Calculated properties

PET-OMat-S (machine-learned potential) predicts that a neutral vacancy on the Zn sublattice (V$_\text{Zn}$) in Ca-Zn-Ga compound Ca$_6$ZnGa (space group I4/mmm, no. 139) (32-atom supercell, elemental reference states) has a defect formation energy of 0.84 eV. r2SCAN+rVV10 predicts that neutral H at an interstitial site (H$_\text{i}$) in Fe-Sn compound Fe$_3$Sn$_7$ (space group Im$\bar{3}$m, no. 229) (in the iron-rich limit, using a cell of 40 atoms) has a defect formation energy of 0.15 eV. GGA-PBEsol gives a neutral vacancy on the Ir sublattice (V$_\text{Ir}$) in Mg-Sc-Ir-Pt compound MgScIrPt (space group P4mm, no. 99) (32-atom supercell, elemental reference states) a defect formation energy of 1.53 eV. GGA-PBEsol gives a neutral Ni-on-Si antisite in SrNi3Si2 (space group P63/mmc) (36-atom cell, from the pure elements) a defect formation energy of 2.15 eV. DFT-LDA predicts that a neutral S vacancy (next to 2 Pd and 1 S) in PtPdS4 (space group P21/c) (24-atom cell, from the pure elements) (remark: doubtful: it includes the strain energy of another functional's geometry) has a defect formation energy of 2.83 eV. HSE predicts that a neutral vacancy on the Se sublattice (V$_\text{Se}$) in nickel bismuth selenide Ni$_3$Bi$_2$Se$_2$ (space group I2$_1$3, no. 199) (28-atom supercell, elemental reference states) (remark: doubtful: it includes the strain energy of another functional's geometry) has a defect formation energy of 2.46 eV. r²SCAN predicts that a neutral Ta vacancy (next to 2 Mo, 2 Ta and 4 W) in Ta5W5Mo2 (space group C2/m) (36-atom cell, from the pure elements) has a defect formation energy of 4.13 eV. r²SCAN gives a neutral Ag vacancy (10-fold site) in Ag4Zn2Al (space group Cmmm) (28-atom cell, from the pure elements) a defect formation energy of 0.71 eV.